Simulation summary

1. Br* adlayer on C54-TiSi2(131) (Si/Ti termination, a < b < c), periodic surface cell of 1.11 square nanometres: RPBE//rev-vdW-DF2 (remark: not checked against measurements; the surface itself rearranges) adlayer formation energy per adsorbate at 10.9/nm², with gas-phase Br2 as the reference state -0.78 eV
2. adlayer of RuCp on Ru(10-15), periodic surface cell of 1.35 square nanometres: RPBE//rev-vdW-DF2 (remark: not checked against measurements; at best metastable in rev-vdW-DF2) mean formation energy per adsorbate at 3.7 per nm², against Ru(s), CH4(g) and H2(g) 6.47 eV
3. OH adlayer on the Mo/Si-terminated (110) surface of tetragonal MoSi2, periodic surface cell of 1.25 square nanometres: r²SCAN+rVV10//rev-vdW-DF2 (remark: not checked against measurements) mean reaction energy per adsorbate for forming the adlayer from H2O(g) and H2(g), at 0.8 nm⁻² -0.91 eV, mean reaction energy per adsorbate for forming the adlayer from H2O(g) and H2(g), at 2.4 nm⁻² -0.80 eV, mean reaction energy per adsorbate for forming the adlayer from H2O(g) and H2(g), at 5.6 nm⁻² -0.81 eV
4. an adlayer of NH on Si-terminated CoSi2(111), 1.12 nm² cell: RPBE//rev-vdW-DF2 (remark: not checked against measurements; the surface itself rearranges; at best metastable in rev-vdW-DF2; lies above a mixture of thinner and denser layers in rev-vdW-DF2) mean reaction energy per adsorbate for forming the adlayer from NH3(g) and H2(g), at 13.5 nm⁻² 0.63 eV
5. acetylacetonate (acac) adlayer on Mo(321), 1.11 nm² cell, acac: acetylacetonate: r²SCAN+rVV10//rev-vdW-DF2 (remark: not checked against measurements) adlayer formation energy per adsorbate at 0.9 nm⁻², from CH4(g), H2O(g) and H2(g) 2.22 eV, adlayer formation energy per adsorbate at 1.8 nm⁻², from CH4(g), H2O(g) and H2(g) 2.18 eV, adlayer formation energy per adsorbate at 2.7 nm⁻², from CH4(g), H2O(g) and H2(g) 2.54 eV, adlayer formation energy per adsorbate at 3.6 nm⁻², from CH4(g), H2O(g) and H2(g) 2.87 eV